Simulation summary

Formula & Space group & Case & Theory & Remark & IP [eV] \\
\hline
Al$_{2}$NP(11-20) surface & R3m & 5.2 Å film & DFT-r2SCAN & - & 5.39 \\
RbLiSe(100) surface & P4/nmm & 16.0 Å film & DFT-PBEsol & - & 3.98 \\
uranic oxide(100) surface & P2$_{1}$2$_{1}$2$_{1}$ & 10.4 Å film & N12 & - & 6.91 \\
PdNiF$_{6}$(11-20) surface & R-3 & 9.8 Å film & r2SCAN+rVV10 & - & 8.62 \\
MnPt2Se6 & - & neutral Se-on-Pt antisite in a sheet, 27-atom cell & DFT-r2SCAN & - & 5.66 \\
SrCaSn & - & slab model of the (110) surface, about 11 Å thick, with Mg for the outermost Ca & DFT-HSE06 & - & 3.60 \\
Rb$_{2}$Cd$_{2}$OSe$_{2}$(010) surface & C2/m & 6.4 Å film & HISS & - & 5.29 \\
Ag$_{2}$Cu$_{2}$TeO$_{6}$(010) surface & C2/m & 4.4 Å film & DFT-HSE06 & not the ground state & 6.25 \\